Calculated properties

monoclinic KLiPbO3 (potassium lithium lead oxide) in No. 11; r2SCAN + spin-orbit coupling; valence-band spin splitting Δ_v 0.00 meV; k-linear spin-splitting coefficient of the valence band 0.00 eV Å; spin splitting of the conduction band 0.00 meV; coefficient α of the linear-in-k spin splitting in the conduction band 0.00 eV Å
orthorhombic CsNa5Se3 (cesium sodium selenide) in No. 63; r2SCAN + spin-orbit coupling; valence-band spin splitting Δ_v 0.00 meV; k-linear spin-splitting coefficient of the valence band 0.00 eV Å; spin splitting of the conduction band 0.00 meV; coefficient α of the linear-in-k spin splitting in the conduction band 0.00 eV Å
monoclinic C15H15ClO6 in No. 4; r2SCAN + spin-orbit coupling; valence-band spin splitting Δ_v 0.00 meV; spin splitting of the conduction band 0.00 meV
rhombohedral Tl2ZnSnF6 (thallium zinc tin fluoride) in No. 148; r2SCAN + spin-orbit coupling; valence-band spin splitting Δ_v 0.00 meV; k-linear spin-splitting coefficient of the valence band 0.00 eV Å; spin splitting of the conduction band 0.00 meV; coefficient α of the linear-in-k spin splitting in the conduction band 0.00 eV Å
tetragonal GaP (gallium phosphide) in No. 136; r2SCAN + spin-orbit coupling; valence-band spin splitting Δ_v 0.00 meV; k-linear spin-splitting coefficient of the valence band 0.00 eV Å; spin splitting of the conduction band 0.00 meV; coefficient α of the linear-in-k spin splitting in the conduction band 0.00 eV Å
triclinic C17H19N in No. 2; r2SCAN + spin-orbit coupling; valence-band spin splitting Δ_v 0.00 meV; k-linear spin-splitting coefficient of the valence band 0.00 eV Å; spin splitting of the conduction band 0.00 meV; coefficient α of the linear-in-k spin splitting in the conduction band 0.00 eV Å
trigonal NaSrLaH6 (sodium strontium lanthanum hydride) in No. 143; r2SCAN + spin-orbit coupling; valence-band spin splitting Δ_v 0.00 meV; spin splitting of the conduction band 16 meV
rhombohedral Ba2AsAt in No. 166; r2SCAN + spin-orbit coupling; valence-band spin splitting Δ_v 0.00 meV; k-linear spin-splitting coefficient of the valence band 0.00 eV Å; spin splitting of the conduction band 0.00 meV; coefficient α of the linear-in-k spin splitting in the conduction band 0.00 eV Å
monoclinic SbF5 in No. 15; r2SCAN + spin-orbit coupling; valence-band spin splitting Δ_v 0.00 meV; k-linear spin-splitting coefficient of the valence band 0.00 eV Å; spin splitting of the conduction band 0.00 meV; coefficient α of the linear-in-k spin splitting in the conduction band 0.00 eV Å
monoclinic C13H12O5 in No. 4; r2SCAN + spin-orbit coupling; valence-band spin splitting Δ_v 0.00 meV; spin splitting of the conduction band 0.00 meV
monoclinic Cs4As2O5 in No. 8; r2SCAN + spin-orbit coupling; valence-band spin splitting Δ_v 0.00 meV; spin splitting of the conduction band 0.00 meV
C19H24Cl2N2O9 in P1; r2SCAN + spin-orbit coupling; valence-band spin splitting Δ_v 0.00 meV; spin splitting of the conduction band 0.00 meV